DFT results

Calculations on a Ga atom (bonded to 4 O; 3.46 Å from the defect) at an O vacancy (charge 0; the missing O was bonded to 1 Ga and 2 Zn; nearest metals Zn at 1.4 Å, Ga at 1.5 Å, Zn at 2.2 Å, Ga at 3.2 Å and Ga at 3.5 Å) in amorphous Ga-Zn-O with Ga:Zn = 1:2 with r2SCAN (remark: such values missed their lab check; a learned potential made the glass) yield a ⁷¹Ga quadrupolar coupling constant C_Q of -9.9 MHz and a ηQ of 0.74.

Calculations on the gas-phase dissociative ionization e⁻ + SbCl2(SH) → SbCl(SH)⁺ + Cl + 2 e⁻ with PBE0-D3(BJ)//ωB97X-D3(BJ) (remark: not checked against measurements) yield a thermodynamic energy threshold E_thr at 0 K of 11.12 eV.